First-principles data

r2SCAN predicts that SnHf3 [Pm-3n, no. 223] (constrained to the Nb3Sn lattice) has a mean nearest-neighbour distance of 2.729 Å and a mean distance d_avg of the 14 nearest atoms from the Hf site of 3.081 Å. PBEsol gives MnPb4Se4Te [I-4, no. 82] (remark: without LO-TO splitting) a highest phonon wavenumber at q = 0 (without LO–TO splitting) of 207 1/cm. r2SCAN predicts that Ga2ScAg3Se6 [I-4, no. 82] has a hole eff. mass (directional harmonic avg.) of 1.932 m_e. r2SCAN gives SnZn2PbS4 [Pmmm, no. 47] a cell length a of 3.899 Å, a length of lattice vector b of 5.507 Å, a c-axis lattice parameter of 7.837 Å, a crystal density of 5.772 g cm⁻³ and a mean nearest-neighbour distance of 2.737 Å. r2SCAN gives Ga2Cu2YBa [P-3m1, no. 164] (+1.2% uniaxial strain parallel to [1-100]) a cell length a of 4.527 Å, a c-axis lattice parameter of 7.823 Å, a crystal density of 5.946 g cm⁻³, a mean nearest-neighbour distance of 2.808 Å, a min. Ba–1NN distance of 3.579 Å and a longest Ba bond length in the first coordination shell of 3.912 Å. HSE06 gives Sc2O3 [Pbca] a formation energy from the elements of -3.7 eV/atom. Experiment gives Sc2O3 (Mn2O3 type, Ia-3) a formation enthalpy of -1908.6 kJ/mol (298 K). PBEsol predicts that monoclinic niobium ditelluride [C2/m, no. 12] (+2.25% uniaxial strain parallel to [010]) has a near-Fermi-level density of states (DOS, window half-width ≈ 0.2 eV) of 0.401 states/eV per atom, an E_strained − E_unstrained of 3.462 meV per atom and an axial stress under uniaxial loading (tensile positive) of 2.048 GPa. r2SCAN predicts that Au2Ag3Pd5Mg2 [Cm, no. 8] has a near-Fermi-level density of states (DOS, window half-width ≈ 0.4 eV) of 0.335 states/eV per atom. LDA predicts that Hf2LiN3 [P-3m1, no. 164] has a calculated E_gap of 1.8 eV. rev-vdW-DF2 predicts that Zr2SOH2Br2 [Pm] (+3.6% shear strain between [100] and [010]) has an energy at which optical absorption first reaches 10 per micrometre of 2.600 eV, an optical reflectivity at a wavelength of 589 nm of 25.48 %, a real part of the complex refractive index at 589 nm of 3.038, an absorption index k at 589 nm of 0.000, a real part of the complex refractive index at 193 nm of 1.764 and an absorption index k at 193 nm of 1.912. PBEsol predicts that Pt5W [P4/mmm, no. 123] has a minimum optical phonon frequency ω_min at the Γ point (imaginary modes negative) of 48.68 1/cm. PBEsol predicts that Ga2MgGeO6 [R3, no. 146] has an average electron effective mass of 0.26 m_e.